Compound & Symmetry & Method & Remark & E_mix (ref. HfMoSi and ZrMoSi, both Pnma) [meV atom⁻¹] \\
\hline
Hf3ZrMo4Si4 & Pm & SCAN+rVV10 & doubtful: it includes the strain energy of another functional's geometry & 1.199 \\
HfZr3Mo4Si4 & Pm & SCAN+rVV10 & doubtful: it includes the strain energy of another functional's geometry & 1.206 \\